Relaxed structures from a DFT study of Ga on Si's site at the perfect screw dislocation in Si (Fd-3m)

They can include metastable forms and reference structures, such as a clean host or a free molecule. Learned potentials proposed many of the starting structures, and made any amorphous part.

The defect in the dipole's cell (GaSi575), relaxed in r2SCAN:
576
Lattice="20.3435 -18.8596 1.9249 19.8426 18.8596 -1.9245 0 0 15.3992" pbc="T T T"
Si 28.892 9.811 -0.955
Si 13.283 8.963 -0.691
Si 26.656 9.071 -0.735
Si 13.278 6.608 -0.625
Si 15.502 9.773 -0.554
Si 24.411 13.01 -0.576
Si 17.763 5.877 -0.463
Si 24.441 5.924 -0.534
Si 19.981 6.682 -0.452
Si 19.973 9.04 -0.496
Si 22.195 9.844 -0.538
Si 15.501 12.132 -0.522
Si 22.188 12.204 -0.487
Si 17.72 12.934 -0.446
Si 17.79 3.521 -0.321
Si 17.698 15.29 -0.315
Si 19.909 16.105 -0.293
Si 13.568 -0.453 0.048
Si 15.732 0.362 -0.029
Si 39.066 0.386 0.013
Si 19.855 18.458 -0.041
Si 5.595 0.442 0.08
Si 28.799 0.523 0.332
Si 24.651 -3.5 0.393
Si 13.502 -2.813 0.361
Si 5.485 2.786 0.358
Si 34.524 3.468 0.393
Si 26.872 -2.694 0.532
Si 32.309 2.641 0.52
Si 11.317 -3.703 0.644
Si 7.716 3.51 0.608
Si 11.306 -6.023 0.72
Si 7.71 5.885 0.703
Si 29.147 -6.667 0.835
Si 30.017 6.665 0.847
Si 30.022 9.025 0.922
Si 9.054 -6.689 1.044
Si 9.924 6.652 1.05
Si 9.926 9.016 0.969
Si 31.364 -5.907 1.188
Si 27.757 3.681 1.244
Si 27.764 6.001 1.171
Si 12.162 9.757 1.193
Si 25.546 9.85 1.237
Si 31.353 -3.535 1.277
Si 12.202 2.677 1.349
Si 14.409 5.841 1.344
Si 25.544 12.214 1.299
Si 6.762 -2.665 1.378
Si 16.63 6.645 1.438
Si 23.325 6.706 1.402
Si 16.624 9.003 1.387
Si 23.318 9.064 1.37
Si 18.845 9.806 1.429
Si 14.38 12.911 1.394
Si 4.543 -3.486 1.499
Si 33.582 -2.803 1.533
Si 25.571 2.792 1.528
Si 14.423 3.483 1.492
Si 21.105 5.904 1.479
Si 18.837 12.162 1.473
Si 21.055 12.968 1.462
Si 10.283 -0.55 1.603
Si 18.916 2.736 1.636
Si 21.128 3.546 1.613
Si 21.027 15.323 1.604
Si 33.481 -0.456 1.822
Si 25.504 0.432 1.838
Si 23.338 -0.38 1.915
Si 2.199 0.418 1.907
Si 12.402 0.353 1.883
Si 18.986 0.385 1.902
Si 35.703 0.356 1.918
Si 16.78 -0.431 1.953
Si 6.676 -0.339 2.027
Si 19.159 -16.121 2.183
Si 21.369 -15.304 2.203
Si 21.281 -3.537 2.208
Si 16.831 -2.785 2.186
Si 21.349 -12.948 2.335
Si 19.09 -6.698 2.34
Si 21.308 -5.892 2.35
Si 14.618 -3.589 2.291
Si 23.492 -2.722 2.254
Si 35.657 2.702 2.27
Si 4.361 3.576 2.285
Si 16.882 -12.22 2.376
Si 23.567 -12.145 2.409
Si 16.876 -9.861 2.427
Si 23.568 -9.787 2.441
Si 19.098 -9.056 2.384
Si 14.631 -5.945 2.422
Si 14.66 -13.028 2.468
Si 25.794 -6.624 2.512
Si 10.152 -2.774 2.512
Si 12.414 -9.092 2.625
Si 25.787 -8.98 2.578
Si 12.416 -6.743 2.632
Si 28.043 -3.49 2.579
Si 31.155 3.479 2.56
Si 28.031 -5.859 2.701
Si 8.812 2.867 2.655
Si 31.152 5.844 2.7
Si 28.795 0.567 2.835
Si 8.709 0.562 2.931
Si 28.893 9.827 2.901
Si 7.934 -5.868 3.035
Si 11.058 5.848 3.042
Si 32.509 -6.753 3.109
Si 28.904 2.873 3.094
Si 26.661 9.075 3.142
Si 7.944 -3.499 3.154
Si 30.252 -2.77 3.223
Si 11.059 3.482 3.183
Si 13.284 6.629 3.229
Si 26.662 6.719 3.154
Si 13.279 8.99 3.164
Si 24.44 5.931 3.325
Si 15.503 9.779 3.298
Si 22.192 9.838 3.309
Si 15.497 12.137 3.33
Si 24.407 13.001 3.262
Si 34.71 -3.591 3.45
Si 17.756 5.87 3.385
Si 19.976 6.676 3.394
Si 19.97 9.034 3.352
Si 22.186 12.196 3.36
Si 17.716 12.94 3.405
Si 3.393 -2.717 3.48
Si 15.563 2.698 3.473
Si 17.779 3.512 3.524
Si 24.457 3.575 3.452
Si 17.692 15.297 3.542
Si 36.923 -2.786 3.552
Si 22.246 2.768 3.559
Si 19.904 16.108 3.562
Si 26.762 -0.339 3.719
Si 3.244 -0.377 3.821
Si 36.878 -0.432 3.791
Si 15.603 0.355 3.829
Si 22.287 0.417 3.827
Si 39.083 0.384 3.838
Si 19.837 18.459 3.831
Si 13.378 -0.459 3.93
Si 20.098 -0.401 3.855
Si 5.408 0.437 3.898
Si 32.498 0.352 3.866
Si 22.495 -16.092 4.102
Si 18.03 -15.346 4.141
Si 17.951 -3.568 4.126
Si 20.162 -2.754 4.104
Si 24.64 -3.484 4.241
Si 13.488 -2.804 4.21
Si 30.377 -0.549 4.151
Si 5.472 2.796 4.21
Si 18.008 -12.988 4.28
Si 24.688 -12.93 4.336
Si 20.228 -12.179 4.269
Si 20.222 -9.821 4.31
Si 15.755 -6.727 4.334
Si 22.44 -6.656 4.299
Si 17.973 -5.924 4.259
Si 34.518 3.483 4.255
Si 13.539 -12.245 4.438
Si 15.757 -9.085 4.367
Si 22.444 -9.015 4.352
Si 24.663 -5.847 4.395
Si 26.859 -2.666 4.361
Si 32.296 2.677 4.397
Si 26.91 -12.148 4.507
Si 13.539 -9.891 4.504
Si 26.911 -9.793 4.519
Si 11.257 -3.527 4.459
Si 7.657 3.685 4.495
Si 11.265 -5.902 4.556
Si 7.669 6.004 4.569
Si 29.148 -6.684 4.691
Si 30.02 6.65 4.69
Si 29.141 -9.042 4.765
Si 9.929 9.024 4.821
Si 30.019 9.014 4.766
Si 9.05 -6.669 4.902
Si 9.921 6.666 4.895
Si 31.401 -6.021 5.019
Si 27.799 5.893 5.034
Si 31.408 -3.7 5.094
Si 27.809 3.522 5.131
Si 12.161 9.769 5.064
Si 25.53 9.877 5.085
Si 6.771 -2.696 5.198
Si 12.212 2.648 5.227
Si 14.408 5.831 5.193
Si 16.626 9 5.236
Si 23.312 9.067 5.221
Si 25.529 12.229 5.152
Si 4.549 -3.502 5.336
Si 14.432 3.468 5.347
Si 21.096 5.908 5.328
Si 16.631 6.64 5.288
Si 23.315 6.709 5.253
Si 18.848 9.805 5.278
Si 18.841 12.163 5.32
Si 14.38 12.914 5.252
Si 21.062 12.971 5.31
Si 33.595 -2.814 5.381
Si 25.58 2.786 5.379
Si 21.038 15.329 5.45
Si 8.689 0.532 5.452
Si 18.907 2.738 5.482
Si 21.118 3.552 5.46
Si 33.658 -0.454 5.704
Si 6.571 -0.372 5.732
Si 18.964 0.385 5.728
Si 25.676 0.439 5.658
Si 16.776 -0.434 5.756
Si 23.454 -0.372 5.756
Si 2.199 0.415 5.805
Si 35.826 0.357 5.773
Si 12.299 0.323 5.878
Si 19.165 -16.125 6.028
Si 21.376 -15.314 6.049
Si 16.824 -2.785 6.027
Si 14.613 -3.594 6.136
Si 21.289 -3.529 6.061
Si 23.504 -2.715 6.112
Si 35.674 2.699 6.113
Si 4.357 3.574 6.141
Si 21.354 -12.957 6.183
Si 16.882 -12.214 6.229
Si 19.099 -9.051 6.236
Si 19.093 -6.693 6.193
Si 21.313 -5.886 6.202
Si 14.661 -13.018 6.329
Si 23.572 -12.154 6.259
Si 16.878 -9.855 6.279
Si 23.566 -9.797 6.29
Si 14.63 -5.95 6.263
Si 12.407 -9.091 6.447
Si 25.793 -9.014 6.422
Si 12.407 -6.733 6.434
Si 25.788 -6.651 6.357
Si 28.01 -3.501 6.404
Si 8.82 2.755 6.362
Si 31.123 3.477 6.44
Si 28.012 -5.868 6.545
Si 10.162 -2.883 6.505
Si 31.135 5.846 6.558
Si 30.353 -0.579 6.672
Si 28.891 9.814 6.745
Si 10.265 -0.578 6.782
Si 7.917 -5.863 6.894
Si 30.258 -2.89 6.94
Si 11.041 5.845 6.885
Si 32.505 -6.739 7
Si 7.914 -3.497 7.033
Si 11.028 3.478 7.005
Si 26.65 6.736 6.956
Si 13.283 8.966 7.01
Si 26.653 9.082 6.964
Si 28.907 2.763 7.072
Si 13.278 6.61 7.075
Si 15.502 9.773 7.147
Si 24.411 13.01 7.124
Si 17.763 5.877 7.238
Si 24.438 5.928 7.166
Si 19.982 6.683 7.248
Si 19.973 9.04 7.205
Si 22.195 9.845 7.163
Si 15.501 12.132 7.18
Si 22.188 12.204 7.214
Si 34.703 -3.59 7.311
Si 3.413 -2.72 7.323
Si 15.581 2.706 7.333
Si 24.453 3.572 7.298
Si 17.72 12.934 7.254
Si 36.916 -2.785 7.412
Si 22.239 2.769 7.4
Si 17.791 3.522 7.379
Si 17.698 15.29 7.388
Si 19.909 16.105 7.407
Si 32.393 0.314 7.58
Si 22.28 0.414 7.631
Si 13.568 -0.452 7.749
Si 3.372 -0.376 7.68
Si 20.076 -0.402 7.681
Si 26.654 -0.378 7.694
Si 36.88 -0.434 7.684
Si 15.733 0.363 7.672
Si 39.066 0.385 7.707
Si 19.851 18.457 7.657
Si 5.596 0.441 7.78
Si 22.489 -16.091 7.963
Si 18.039 -15.341 7.986
Si 17.943 -3.563 7.973
Si 20.155 -2.753 7.95
Si 28.763 0.544 7.978
Si 18.013 -12.986 8.127
Si 20.231 -12.18 8.115
Si 22.438 -6.663 8.148
Si 17.966 -5.921 8.108
Si 24.644 -3.504 8.091
Si 13.502 -2.812 8.061
Si 5.486 2.786 8.059
Si 34.521 3.465 8.094
Si 24.689 -12.929 8.196
Si 20.223 -9.823 8.158
Si 15.751 -9.083 8.218
Si 22.443 -9.02 8.2
Si 15.746 -6.724 8.186
Si 24.659 -5.863 8.242
Si 26.863 -2.702 8.238
Si 32.302 2.642 8.221
Si 13.525 -12.233 8.292
Si 11.317 -3.702 8.344
Si 7.716 3.51 8.308
Si 26.904 -12.129 8.405
Si 13.524 -9.868 8.352
Si 26.908 -9.779 8.396
Si 11.306 -6.021 8.42
Si 7.71 5.885 8.403
Si 29.145 -6.673 8.536
Si 30.017 6.668 8.549
Si 29.144 -9.036 8.616
Si 30.022 9.027 8.622
Si 9.054 -6.686 8.744
Si 9.924 6.654 8.75
Si 9.925 9.018 8.67
Si 31.366 -5.914 8.874
Si 27.751 3.7 8.941
Si 27.76 6.015 8.864
Si 12.16 9.763 8.893
Si 25.546 9.85 8.94
Si 31.348 -3.55 8.984
Si 12.202 2.678 9.049
Si 14.408 5.844 9.045
Si 25.544 12.215 9
Si 6.762 -2.664 9.078
Si 16.631 6.645 9.138
Si 23.325 6.707 9.104
Si 16.624 9.003 9.088
Si 23.318 9.065 9.071
Si 18.845 9.806 9.13
Si 14.377 12.915 9.093
Si 4.543 -3.486 9.199
Si 33.574 -2.8 9.235
Si 25.571 2.791 9.224
Si 14.423 3.485 9.192
Si 21.105 5.904 9.18
Si 18.836 12.163 9.173
Si 21.055 12.968 9.162
Si 10.283 -0.55 9.303
Si 18.917 2.736 9.337
Si 21.129 3.547 9.315
Si 21.027 15.323 9.304
Si 33.483 -0.452 9.53
Si 25.495 0.43 9.533
Si 23.331 -0.381 9.609
Si 2.197 0.417 9.606
Si 12.402 0.353 9.583
Si 18.988 0.385 9.605
Si 35.705 0.356 9.606
Si 16.781 -0.43 9.655
Si 6.675 -0.339 9.727
Si 19.158 -16.122 9.883
Si 21.368 -15.307 9.902
Si 21.282 -3.538 9.907
Si 16.831 -2.784 9.887
Si 21.347 -12.952 10.034
Si 19.09 -6.699 10.039
Si 21.308 -5.893 10.05
Si 14.619 -3.588 9.991
Si 23.492 -2.722 9.954
Si 35.656 2.702 9.97
Si 4.36 3.575 9.985
Si 16.88 -12.222 10.075
Si 23.564 -12.15 10.109
Si 16.876 -9.862 10.126
Si 23.563 -9.793 10.141
Si 19.097 -9.057 10.083
Si 14.631 -5.944 10.122
Si 14.658 -13.029 10.168
Si 25.785 -6.638 10.211
Si 10.153 -2.774 10.212
Si 12.414 -9.091 10.324
Si 25.78 -8.99 10.278
Si 12.417 -6.743 10.331
Si 28.039 -3.518 10.271
Si 31.153 3.473 10.264
Si 28.015 -5.874 10.398
Si 8.811 2.868 10.355
Si 31.154 5.839 10.398
Si 28.792 0.572 10.463
Si 8.709 0.562 10.631
Si 28.894 9.826 10.602
Si 7.934 -5.868 10.736
Si 11.057 5.85 10.742
Si 32.505 -6.745 10.81
Si 28.898 2.864 10.771
Si 26.663 9.071 10.844
Si 7.944 -3.499 10.854
Si 30.231 -2.786 10.892
Si 11.059 3.483 10.883
Si 13.282 6.634 10.93
Si 26.666 6.714 10.857
Si 13.276 8.996 10.865
Si 24.442 5.929 11.025
Si 15.502 9.782 10.997
Si 22.192 9.837 11.01
Si 15.494 12.14 11.029
Si 24.407 13 10.963
Si 17.756 5.869 11.085
Si 19.977 6.676 11.094
Si 19.97 9.034 11.052
Si 22.186 12.196 11.061
Si 17.714 12.942 11.105
Si 34.705 -3.587 11.151
Si 3.393 -2.717 11.181
Si 15.564 2.698 11.173
Si 17.78 3.512 11.225
Si 24.462 3.573 11.151
Si 17.69 15.299 11.24
Si 36.919 -2.784 11.252
Si 22.25 2.767 11.26
Si 19.902 16.109 11.262
Si 26.774 -0.33 11.392
Si 3.241 -0.377 11.521
Si 36.872 -0.429 11.489
Si 15.604 0.355 11.53
Si 22.296 0.416 11.529
Si 39.079 0.384 11.536
Si 19.832 18.46 11.531
Si 13.379 -0.459 11.63
Si 20.105 -0.401 11.558
Si 5.406 0.437 11.599
Si 32.524 0.372 11.568
Si 22.494 -16.093 11.802
Si 18.029 -15.346 11.839
Si 17.954 -3.568 11.826
Si 20.165 -2.753 11.804
Ga 30.371 -0.536 11.847
Si 24.651 -3.481 11.937
Si 13.488 -2.804 11.909
Si 5.472 2.796 11.91
Si 18.009 -12.987 11.979
Si 24.688 -12.93 12.036
Si 20.228 -12.179 11.969
Si 20.223 -9.82 12.01
Si 15.756 -6.726 12.034
Si 22.442 -6.654 11.999
Si 17.974 -5.923 11.959
Si 26.871 -2.658 12.049
Si 34.525 3.5 11.955
Si 13.54 -12.244 12.139
Si 15.758 -9.084 12.067
Si 22.445 -9.015 12.051
Si 24.665 -5.845 12.093
Si 32.318 2.683 12.093
Si 26.91 -12.148 12.208
Si 13.54 -9.89 12.203
Si 26.911 -9.794 12.219
Si 11.257 -3.528 12.158
Si 7.656 3.685 12.195
Si 11.266 -5.903 12.256
Si 7.669 6.004 12.269
Si 29.148 -6.682 12.388
Si 30.023 6.645 12.389
Si 29.139 -9.04 12.466
Si 9.929 9.026 12.52
Si 30.02 9.009 12.466
Si 9.05 -6.67 12.602
Si 9.921 6.668 12.595
Si 31.399 -6.011 12.723
Si 27.808 5.874 12.734
Si 31.39 -3.689 12.777
Si 27.822 3.497 12.83
Si 12.159 9.775 12.769
Si 25.532 9.872 12.787
Si 6.771 -2.697 12.898
Si 12.212 2.648 12.926
Si 14.408 5.831 12.892
Si 16.625 9.001 12.935
Si 23.313 9.065 12.921
Si 25.53 12.226 12.853
Si 4.549 -3.503 13.037
Si 14.431 3.468 13.046
Si 21.098 5.906 13.028
Si 16.63 6.64 12.988
Si 23.317 6.707 12.953
Si 18.847 9.805 12.977
Si 18.841 12.164 13.019
Si 14.379 12.917 12.951
Si 21.061 12.972 13.009
Si 33.58 -2.803 13.074
Si 25.587 2.783 13.078
Si 21.038 15.33 13.149
Si 8.688 0.532 13.152
Si 18.908 2.737 13.182
Si 21.12 3.55 13.16
Si 6.57 -0.372 13.432
Si 33.665 -0.443 13.401
Si 18.968 0.384 13.429
Si 25.702 0.438 13.35
Si 16.779 -0.435 13.457
Si 23.474 -0.372 13.457
Si 2.195 0.416 13.505
Si 35.829 0.357 13.48
Si 12.298 0.323 13.577
Si 19.164 -16.124 13.727
Si 21.375 -15.313 13.748
Si 16.824 -2.786 13.727
Si 14.614 -3.594 13.835
Si 21.296 -3.526 13.761
Si 23.513 -2.715 13.81
Si 35.675 2.701 13.811
Si 4.357 3.576 13.84
Si 21.354 -12.956 13.882
Si 16.889 -12.205 13.928
Si 19.103 -9.046 13.936
Si 19.097 -6.69 13.893
Si 21.316 -5.883 13.902
Si 14.671 -13.007 14.029
Si 23.573 -12.152 13.958
Si 16.883 -9.849 13.979
Si 23.568 -9.795 13.989
Si 14.63 -5.95 13.963
Si 12.408 -9.093 14.147
Si 25.794 -9.01 14.122
Si 12.407 -6.734 14.133
Si 25.792 -6.647 14.055
Si 28.023 -3.49 14.097
Si 8.82 2.754 14.062
Si 31.131 3.47 14.134
Si 28.016 -5.858 14.242
Si 10.162 -2.884 14.204
Si 31.138 5.84 14.257
Si 30.356 -0.558 14.389
Si 10.264 -0.578 14.481
Si 7.917 -5.864 14.594
Si 30.266 -2.866 14.641
Si 11.041 5.845 14.584
Si 32.502 -6.73 14.703
Si 7.914 -3.498 14.733
Si 11.028 3.477 14.705
Si 26.657 6.722 14.656
Si 28.922 2.74 14.783
Si 34.699 -3.585 14.997
Si 3.412 -2.719 15.023
Si 15.58 2.705 15.031
Si 24.455 3.568 14.995
Si 36.913 -2.782 15.11
Si 22.242 2.766 15.1
Si 32.39 0.313 15.284
Si 22.291 0.412 15.33
Si 3.371 -0.375 15.379
Si 20.084 -0.401 15.382
Si 26.68 -0.368 15.406
Si 36.88 -0.432 15.39
Si 20.157 -2.753 15.649
Si 22.488 -16.09 15.662
Si 18.04 -15.339 15.686
Si 17.945 -3.563 15.672
Si 18.016 -12.984 15.827
Si 20.233 -12.177 15.815
Si 22.442 -6.66 15.848
Si 17.966 -5.92 15.808
Si 24.69 -12.928 15.895
Si 20.226 -9.821 15.858
Si 15.752 -9.082 15.918
Si 22.446 -9.017 15.899
Si 15.747 -6.724 15.886
Si 24.664 -5.859 15.941
Si 13.526 -12.233 15.991
Si 26.904 -12.127 16.105
Si 13.524 -9.868 16.052
Si 26.91 -9.776 16.096
Si 29.145 -9.031 16.317
